Simulation summary

- a-SnO2 with interstitial H, charge -1, as a hydroxyl whose O is bonded to Sn at 2.05 Å, Sn at 2.11 Å, with the next O 1.89 Å from H: r2SCAN meta-GGA (remark: a learned potential made the glass; this method's wavenumbers just missed their lab check) calculated harmonic O-H stretch frequency 3332 1/cm, interatomic distance of the O–H bond 0.986 angstrom, net atomic charge of H from Bader analysis 0.63 e
- H interstitial in an amorphous In-Si mixed oxide (In:Si = 14:1 by moles of metal), charge +1, as a hydroxyl whose O is bonded to In at 2.15 Å, In at 2.15 Å, In at 2.62 Å, with the next O 1.56 Å from H: r2SCAN meta-GGA (remark: a learned potential made the glass; this method's wavenumbers just missed their lab check) calculated harmonic O-H stretch frequency 2786 1/cm, interatomic distance of the O–H bond 1.013 angstrom, net atomic charge of H from Bader analysis 0.63 e
- H interstitial in an amorphous In-Ti mixed oxide (In:Ti = 5:1 by moles of metal), charge +1, as a hydroxyl whose O is bonded to In at 2.15 Å, In at 2.21 Å, In at 2.32 Å, with the next O 1.5 Å from H: r2SCAN meta-GGA (remark: a learned potential made the glass; this method's wavenumbers just missed their lab check) calculated harmonic O-H stretch frequency 2528 1/cm, interatomic distance of the O–H bond 1.025 angstrom, net atomic charge of H from Bader analysis 0.62 e
- H interstitial in an amorphous In-Mg mixed oxide (In:Mg = 5:1 by moles of metal), charge -1, as a hydroxyl whose O is bonded to In at 2.15 Å, Mg at 2.39 Å, In at 2.47 Å, with the next O 2.5 Å from H: r2SCAN meta-GGA (remark: a learned potential made the glass; this method's wavenumbers just missed their lab check) calculated harmonic O-H stretch frequency 3753 1/cm, interatomic distance of the O–H bond 0.965 angstrom, net atomic charge of H from Bader analysis 0.54 e
- interstitial hydrogen in amorphous gallium tin zinc oxide (Ga:Sn:Zn = 1:2:4), charge -1, as a hydroxyl whose O is bonded to Zn at 1.99 Å, Sn at 2.06 Å, Sn at 2.40 Å, with the next O 1.85 Å from H: r2SCAN meta-GGA (remark: a learned potential made the glass; this method's wavenumbers just missed their lab check) calculated harmonic O-H stretch frequency 3362 1/cm, interatomic distance of the O–H bond 0.983 angstrom, net atomic charge of H from Bader analysis 0.62 e
- interstitial hydrogen in amorphous indium aluminum zinc oxide (In:Al:Zn = 3:1:2), charge -1, as a hydroxyl whose O is bonded to Al at 1.78 Å, In at 2.21 Å, with the next O 1.59 Å from H: r2SCAN meta-GGA (remark: a learned potential made the glass; this method's wavenumbers just missed their lab check) calculated harmonic O-H stretch frequency 2697 1/cm, interatomic distance of the O–H bond 1.017 angstrom, net atomic charge of H from Bader analysis 0.64 e
- H interstitial in an amorphous Ga-Sn mixed oxide (Ga:Sn = 1:1 by moles of metal), charge +1, as a hydroxyl whose O is bonded to Sn at 2.13 Å, Sn at 2.23 Å, Sn at 2.46 Å, with the next O 1.87 Å from H: r2SCAN meta-GGA (remark: a learned potential made the glass; this method's wavenumbers just missed their lab check) calculated harmonic O-H stretch frequency 3396 1/cm, interatomic distance of the O–H bond 0.983 angstrom, net atomic charge of H from Bader analysis 0.61 e